Q: What does RPBE//rev-vdW-DF2 give for the reaction Ta(CH3)3Cl2(g) + 3/2 Si2H6(g) → TaSi2(s) + SiCl2(g) + 3 H2(g) + 3 CH4(g) (remark: this method missed its lab check, putting depositions too far uphill)?
A: The electronic reaction energy is -2.68 eV, the reaction free energy with each gas at 1 bar (200 °C) is -4.82 eV, the reaction free energy with each gas at 1 bar (300 °C) is -5.27 eV and the reaction free energy with each gas at 1 bar (400 °C) is -5.71 eV.

Q: What does rev-vdW-DF2 give for the reaction MoF5(g) + 5/8 Si2Cl6(g) + 15/8 H2(g) → Mo(s) + 5/4 SiF4(g) + 15/4 HCl(g) (remark: this method missed its lab check, putting depositions too far uphill)?
A: The electronic reaction energy is -2.85 eV, the reaction free energy with each gas at 1 bar (200 °C) is -3.63 eV, the reaction free energy with each gas at 1 bar (300 °C) is -3.80 eV and the reaction free energy with each gas at 1 bar (400 °C) is -3.96 eV.

Task: estimate the RPBE//rev-vdW-DF2 result for the reaction RuCp2(g) + 25/2 O2(g) → Ru(s) + 10 CO2(g) + 5 H2O(g) (remark: this method missed its lab check, putting depositions too far uphill).
Answer: electronic reaction energy -51.83 eV, reaction free energy with each gas at 1 bar (200 °C) -52.28 eV, reaction free energy with each gas at 1 bar (300 °C) -52.45 eV and reaction free energy with each gas at 1 bar (400 °C) -52.64 eV

Task: estimate the optB88-vdW//rev-vdW-DF2 result for the reaction Nb(CH3)3Cl2(g) + 3 SiH4(g) → NbSi2(s) + SiCl2(g) + 9/2 H2(g) + 3 CH4(g) (remark: this method missed its lab check, putting depositions too far uphill).
Answer: electronic reaction energy -2.88 eV, reaction free energy with each gas at 1 bar (200 °C) -5.07 eV, reaction free energy with each gas at 1 bar (300 °C) -5.53 eV and reaction free energy with each gas at 1 bar (400 °C) -5.99 eV

Task: estimate the rev-vdW-DF2 result for the reaction Rh(CH2CHCH2)(CO)2(g) + 1/2 H2(g) → Rh(s) + CH3CHCH2(g) + 2 CO(g) (remark: this method missed its lab check, putting depositions too far uphill).
Answer: electronic reaction energy 0.66 eV, reaction free energy with each gas at 1 bar (200 °C) -0.41 eV, reaction free energy with each gas at 1 bar (300 °C) -0.63 eV and reaction free energy with each gas at 1 bar (400 °C) -0.84 eV

Task: estimate the optB88-vdW//rev-vdW-DF2 result for the reaction Co(acac)3(g) + Al(C2H5)3(g) → CoAl(s) + 15/2 C2H4(g) + 6 CO(g) + 3 H2(g) (acac: acetylacetonate) (remark: this method missed its lab check, putting depositions too far uphill).
Answer: electronic reaction energy 12.42 eV, reaction free energy with each gas at 1 bar (200 °C) 0.53 eV, reaction free energy with each gas at 1 bar (300 °C) -1.62 eV and reaction free energy with each gas at 1 bar (400 °C) -3.76 eV

Q: What does r²SCAN+rVV10//rev-vdW-DF2 give for the reaction Ti(N(CH3)2)3Cp(g) + 2 SiHCl3(g) + 3 H2(g) → TiSi2(s) + 3 CH3NCH2(g) + 5/2 C2H4(g) + 6 HCl(g) (remark: this method missed its lab check, putting depositions too far uphill)?
A: The electronic reaction energy is 9.38 eV, the reaction free energy with each gas at 1 bar (200 °C) is 4.94 eV, the reaction free energy with each gas at 1 bar (300 °C) is 4.06 eV and the reaction free energy with each gas at 1 bar (400 °C) is 3.20 eV.

Q: What does optB88-vdW//rev-vdW-DF2 give for the reaction IrCl(CO)3(g) + 1/2 SiH(CH3)3(g) → Ir(s) + 1/2 SiCl(CH3)3(g) + 3 CO(g) + 1/2 HCl(g) (remark: this method missed its lab check, putting depositions too far uphill)?
A: The electronic reaction energy is 1.45 eV, the reaction free energy with each gas at 1 bar (200 °C) is -0.30 eV, the reaction free energy with each gas at 1 bar (300 °C) is -0.63 eV and the reaction free energy with each gas at 1 bar (400 °C) is -0.95 eV.

Q: What does RPBE//rev-vdW-DF2 give for the reaction Ni(tmeda)Cl2(g) + 2 SiH3CH3(g) → NiSi2(s) + tmeda(g) + C2H2(g) + 4 H2(g) + 2 HCl(g) (tmeda: tetramethylethylenediamine) (remark: this method missed its lab check, putting depositions too far uphill)?
A: The electronic reaction energy is 3.25 eV, the reaction free energy with each gas at 1 bar (200 °C) is -0.38 eV, the reaction free energy with each gas at 1 bar (300 °C) is -1.00 eV and the reaction free energy with each gas at 1 bar (400 °C) is -1.64 eV.

Q: What does r²SCAN+rVV10//rev-vdW-DF2 give for the reaction 3 Mo(C6H6)2(g) + 1/2 Si2H6(g) → Mo3Si(s) + 6 C6H6(g) + 3/2 H2(g) (remark: this method missed its lab check, putting depositions too far uphill)?
A: The electronic reaction energy is -6.05 eV, the reaction free energy with each gas at 1 bar (200 °C) is -8.85 eV, the reaction free energy with each gas at 1 bar (300 °C) is -9.42 eV and the reaction free energy with each gas at 1 bar (400 °C) is -9.99 eV.

Task: estimate the rev-vdW-DF2 result for the reaction MoI4(g) + 9 SiH2Cl2(g) → MoSi2(s) + SiI4(g) + 6 SiHCl3(g) + 6 H2(g) (remark: this method missed its lab check, putting depositions too far uphill).
Answer: electronic reaction energy -3.73 eV, reaction free energy with each gas at 1 bar (200 °C) -4.78 eV, reaction free energy with each gas at 1 bar (300 °C) -4.96 eV and reaction free energy with each gas at 1 bar (400 °C) -5.14 eV

Q: What does r²SCAN+rVV10//rev-vdW-DF2 give for the reaction 11/2 [Al(N(CH3)2)3]2(g) + 2 TaF5(g) → Ta2Al(s) + 10 Al(N(CH3)2)2F(g) + 13 CH3NCH2(g) + 13/2 H2(g) (remark: this method missed its lab check, putting depositions too far uphill)?
A: The electronic reaction energy is 28.85 eV, the reaction free energy with each gas at 1 bar (200 °C) is 8.37 eV, the reaction free energy with each gas at 1 bar (300 °C) is 4.66 eV and the reaction free energy with each gas at 1 bar (400 °C) is 0.95 eV.

Task: estimate the RPBE//rev-vdW-DF2 result for the reaction Cu(P(CH3)3)Cp(g) + 3 AlH3(N(CH3)3)(g) → CuAl2(s) + AlCp(g) + 3 N(CH3)3(g) + P(CH3)3(g) + 9/2 H2(g) (remark: this method missed its lab check, putting depositions too far uphill).
Answer: electronic reaction energy -0.73 eV, reaction free energy with each gas at 1 bar (200 °C) -4.14 eV, reaction free energy with each gas at 1 bar (300 °C) -4.79 eV and reaction free energy with each gas at 1 bar (400 °C) -5.45 eV

Q: What does rev-vdW-DF2 give for the reaction Co(CO)3(NO)(g) → Co(s) + CO2(g) + 2 CO(g) + 1/2 N2(g) (remark: this method missed its lab check, putting depositions too far uphill)?
A: The electronic reaction energy is -0.27 eV, the reaction free energy with each gas at 1 bar (200 °C) is -1.93 eV, the reaction free energy with each gas at 1 bar (300 °C) is -2.24 eV and the reaction free energy with each gas at 1 bar (400 °C) is -2.56 eV.

Task: estimate the rev-vdW-DF2 result for the reaction Ti(N(CH3)2)2Cl2(g) + 5/4 Al(CH3)3(g) → TiAl(s) + 1/4 Al(CH3)Cl2(g) + 2 CH3NCH2(g) + 3/2 CH3Cl(g) + 2 CH4(g) (remark: this method missed its lab check, putting depositions too far uphill).
Answer: electronic reaction energy 3.72 eV, reaction free energy with each gas at 1 bar (200 °C) 1.66 eV, reaction free energy with each gas at 1 bar (300 °C) 1.26 eV and reaction free energy with each gas at 1 bar (400 °C) 0.87 eV

Task: estimate the RPBE//rev-vdW-DF2 result for the reaction 4 CoAl(s) + Co(iPr-amd)2(g) → 4 AlN(s) + 5 Co(s) + 15/2 C(s) + 17/2 CH4(g) (iPr-amd: N,N'-diisopropylacetamidinate) (remark: this method missed its lab check, putting depositions too far uphill).
Answer: electronic reaction energy -10.82 eV, reaction free energy with each gas at 1 bar (200 °C) -15.99 eV, reaction free energy with each gas at 1 bar (300 °C) -16.90 eV and reaction free energy with each gas at 1 bar (400 °C) -17.79 eV